Simulation summary

Task: estimate the r²SCAN result for CaSc2Se3 [Immm].
Answer: absorption of a small sphere in water (400 to 700 nm) 14 μm²/μm³ and absorption of a small sphere in water (700 to 1350 nm) 28 μm²/μm³

Q: What does r2SCAN+rVV10 give for orthorhombic GeSnTe2 [No. 62]?
A: The nearest neighbours (Ge–Te) is 2.78 Å and the nearest neighbours (Sn–Te) is 2.94 Å.

Q: What does r²SCAN give for tetragonal AgNRuSr2 [No. 123]?
A: The states at the Fermi level is 0.37 per eV per atom.

Q: What does r²SCAN give for LaAuZn [Pnma]?
A: The unscreened plasma energy of free electrons is 3.32 eV, the least unscreened plasma energy over polarisations is 2.88 eV, the lowest plasmon is 12.46 eV, the plasmonic quality −ε1/ε2 at 633 nm is 0.71, the sunlight absorbed by an opaque piece is 34 % and the daylight through a 10 nm film is 35 %.

Task: estimate the r²SCAN result for orthorhombic Hf2SbSc [No. 63].
Answer: elastic constant (C44) 43.1 GPa, elastic constant (C55) 89.6 GPa and elastic constant (C66) 45.3 GPa

Task: estimate the r²SCAN result for monoclinic ClO4RbSZn [No. 14].
Answer: electrons per atom (filled shells, Rb 4p) 6.0, band centre from the valence band top (filled shells, Rb 4p) -7.91 eV, electrons per atom (filled shells, Zn 3d) 10, band centre from the valence band top (filled shells, Zn 3d) -4.08 eV, electrons per atom (filled shells, S 3p) 1.2 and band centre from the valence band top (filled shells, S 3p) -5.98 eV

Q: What does r²SCAN give for hexagonal Al3RuSc2 [No. 194]?
A: The resistivity times mean free path along worst axis is 26.3 ×10⁻¹⁶ Ω m² and the spin polarisation of current is 7 %.

Task: estimate the r²SCAN result for hexagonal Ga3Ge2IrY3 [No. 189].
Answer: elastic constant (C11) 156 GPa, elastic constant (C12) 59.9 GPa, elastic constant (C13) 65.5 GPa, elastic constant (C33) 209 GPa and elastic constant (C44) 88.7 GPa